formula & theory & remark & log10(k$_{∞}$/k$_{coll}$) at 100 °C & log10(k$_{∞}$/k$_{coll}$) at 200 °C & log10(k$_{∞}$/k$_{coll}$) at 300 °C & log10(k$_{∞}$/k$_{coll}$) at 400 °C \\
\hline
the gas-phase silylation WCl5 + SiH2Cl2 → W(SiHCl2)Cl4 + HCl & transition-state theory with Eckart tunneling on ωB97M-V//ωB97X-D3(BJ) & not checked against measurements; strong spin-orbit coupling is left out & -23.1 & -19.3 & -16.8 & -15.0 \\